GaAl2B28 (P1) by r2SCAN → elastic modulus c45 5.1 GPa, elastic modulus c46 -10.4 GPa, elastic modulus c56 -17.2 GPa
LaAuGa (Imm2) by r2SCAN → elastic modulus c44 34.5 GPa, elastic modulus c55 49.8 GPa, elastic modulus c66 26.4 GPa
ordered MgSn0.5Si0.5N2 (I-42m) by r2SCAN → elastic modulus c11 228 GPa, elastic modulus c12 153 GPa, elastic modulus c13 118 GPa, elastic modulus c33 244 GPa, elastic modulus c44 118 GPa, elastic modulus c66 146 GPa
C6H4N6O8Pb3 (C2/c) by r2SCAN+rVV10 → elastic modulus c11 93.4 GPa, elastic modulus c12 29.6 GPa, elastic modulus c13 32.1 GPa, elastic modulus c22 33.1 GPa, elastic modulus c23 27.3 GPa, elastic modulus c33 58.3 GPa
Ta2MoTe6 (C2/m) by r2SCAN+rVV10 → elastic modulus c44 27.3 GPa, elastic modulus c55 26.1 GPa, elastic modulus c66 21.8 GPa, elastic modulus c15 13.9 GPa, elastic modulus c25 2.1 GPa, elastic modulus c35 22.9 GPa
KTcCl3 (C2/c) by r2SCAN+rVV10 → elastic modulus c46 7.5 GPa
C12H8CdI2N2 (C2/c) by r2SCAN+rVV10 → elastic modulus c44 3.7 GPa, elastic modulus c55 8.0 GPa, elastic modulus c66 1.0 GPa, elastic modulus c15 2.1 GPa, elastic modulus c25 2.2 GPa, elastic modulus c35 2.2 GPa
PbPd2O4 (I41/a) by r2SCAN → elastic modulus c16 22.1 GPa
YPd5Si (P4/mmm) by r2SCAN → elastic modulus c11 221 GPa, elastic modulus c12 144 GPa, elastic modulus c13 104 GPa, elastic modulus c33 243 GPa, elastic modulus c44 54.0 GPa, elastic modulus c66 95.0 GPa
Ag2In2GeS6 (Cc) by r2SCAN → elastic modulus c46 -4.1 GPa
Ca2Mg(BO3)2 (C2/m) by r2SCAN → elastic modulus c11 262 GPa, elastic modulus c12 72.3 GPa, elastic modulus c13 75.5 GPa, elastic modulus c22 304 GPa, elastic modulus c23 50.9 GPa, elastic modulus c33 179 GPa
AuTe2F (Cm) by r2SCAN+rVV10 → elastic modulus c11 42.2 GPa, elastic modulus c12 25.1 GPa, elastic modulus c13 26.0 GPa, elastic modulus c22 117 GPa, elastic modulus c23 27.5 GPa, elastic modulus c33 48.6 GPa
Ca2ZnRuO6 (C2/m) by r2SCAN → elastic modulus c46 9.4 GPa
Rh5Ir2Pt (I4/mmm) by r2SCAN → elastic modulus c11 485 GPa, elastic modulus c12 216 GPa, elastic modulus c13 211 GPa, elastic modulus c33 472 GPa, elastic modulus c44 194 GPa, elastic modulus c66 213 GPa
Zr6C2NS3 (C2/m) by r2SCAN → elastic modulus c11 282 GPa, elastic modulus c12 102 GPa, elastic modulus c13 110 GPa, elastic modulus c22 284 GPa, elastic modulus c23 111 GPa, elastic modulus c33 277 GPa
BiPd2F8 (C2/m) by r2SCAN+rVV10 → elastic modulus c11 74.7 GPa, elastic modulus c12 45.9 GPa, elastic modulus c13 31.5 GPa, elastic modulus c22 149 GPa, elastic modulus c23 40.9 GPa, elastic modulus c33 73.6 GPa
K2SnSi3O9 (R3) by r2SCAN → elastic modulus c15 -3.6 GPa
Zr4Sn2CN (P-3m1) by r2SCAN → elastic modulus c11 240 GPa, elastic modulus c12 87.4 GPa, elastic modulus c13 93.1 GPa, elastic modulus c33 262 GPa, elastic modulus c44 96.6 GPa, elastic modulus c14 0.1 GPa
K3CaCe2O6 (C2/m) by r2SCAN+U → elastic modulus c44 30.8 GPa, elastic modulus c55 31.0 GPa, elastic modulus c66 52.9 GPa, elastic modulus c15 -1.0 GPa, elastic modulus c25 1.5 GPa, elastic modulus c35 0.4 GPa
W2PdPt3 (Pmm2) by r2SCAN → elastic modulus c11 514 GPa, elastic modulus c12 245 GPa, elastic modulus c13 139 GPa, elastic modulus c22 443 GPa, elastic modulus c23 235 GPa, elastic modulus c33 529 GPa
BaIr4Bi12 (Im-3) by r2SCAN+rVV10 → elastic modulus c11 167 GPa, elastic modulus c12 46.0 GPa, elastic modulus c44 30.3 GPa
FeNi6Pt5 (Immm) by r2SCAN → elastic modulus c44 120 GPa, elastic modulus c55 87.5 GPa, elastic modulus c66 123 GPa
Li2Ga2GeS6 (Fdd2) by r2SCAN → elastic modulus c11 74.3 GPa, elastic modulus c12 20.0 GPa, elastic modulus c13 23.9 GPa, elastic modulus c22 63.4 GPa, elastic modulus c23 17.0 GPa, elastic modulus c33 48.2 GPa
V3O5F (Pmn21) by r2SCAN+U → elastic modulus c44 135 GPa, elastic modulus c55 109 GPa, elastic modulus c66 108 GPa
CaAl3 (P63/mmc) by r2SCAN → elastic modulus c11 115 GPa, elastic modulus c12 36.4 GPa, elastic modulus c13 37.3 GPa, elastic modulus c33 120 GPa, elastic modulus c44 33.8 GPa
AgAu6In2 (P42/mnm) by r2SCAN → elastic modulus c11 153 GPa, elastic modulus c12 106 GPa, elastic modulus c13 120 GPa, elastic modulus c33 141 GPa, elastic modulus c44 31.8 GPa, elastic modulus c66 15.5 GPa
Ca3MgNi2 (C2/m) by r2SCAN+rVV10 (remark: elastically unstable) → elastic modulus c11 40.0 GPa, elastic modulus c12 12.9 GPa, elastic modulus c13 19.0 GPa, elastic modulus c22 56.6 GPa, elastic modulus c23 21.8 GPa, elastic modulus c33 56.4 GPa
SrB2S4 (Cc) by r2SCAN → elastic modulus c46 -1.8 GPa
LaSc2Pd4Al (R-3m) by r2SCAN → elastic modulus c11 149 GPa, elastic modulus c12 75.7 GPa, elastic modulus c13 68.4 GPa, elastic modulus c33 83.1 GPa, elastic modulus c44 31.7 GPa, elastic modulus c14 2.4 GPa
La2YCuTe5 (Cmc21) by r2SCAN+rVV10 → elastic modulus c44 25.2 GPa, elastic modulus c55 41.4 GPa, elastic modulus c66 29.0 GPa
chalcopyrite ZnGeP2 (I-42d) by r2SCAN → elastic modulus c11 136 GPa, elastic modulus c12 57.5 GPa, elastic modulus c13 59.6 GPa, elastic modulus c33 135 GPa, elastic modulus c44 71.3 GPa, elastic modulus c66 70.1 GPa
tuite (Ca3(PO4)2) by r2SCAN → elastic modulus c11 182 GPa, elastic modulus c12 72.3 GPa, elastic modulus c13 67.7 GPa, elastic modulus c33 249 GPa, elastic modulus c44 35.1 GPa, elastic modulus c14 -4.3 GPa